crystal & case & method & remark & result \\
\hline
InGaZnO₄ with an amorphous structure & In atom (with a share of the trapped electrons; neighbours O at 2.16, 2.23, 2.32 and 2.39 Å; nearest metal Ga at 3.30 Å; 3.45 Å from the defect) at interstitial H (charge -1; as a hydroxyl; nearest metals Ga at 2.4 Å, Ga at 2.5 Å, Ga at 2.7 Å, In at 2.8 Å and Ga at 2.9 Å) & LAK on r²SCAN geometries & such values missed their lab check, which had only other elements; a learned potential made the glass; it may ionize in a larger cell; metals trap two of the electrons, and in HSE06 such forms are almost never as stable as charge +1 & ¹¹⁵In NQCC (C_Q) -226 MHz; asymmetry parameter of the nuclear quadrupole interaction 0.19 \\
low quartz (SiO₂) & (Hᵢ–Oᵢ) defect complex, in its lowest form at each charge & HSEsol & not checked against measurements & E(+/0) - E_VBM 2.35 eV; dε(+1/0)/dP, referenced to the VBM 65 meV/GPa; pressure coefficient of the (+1/0) transition level relative to the conduction band, as depth below the CBM 39 meV/GPa \\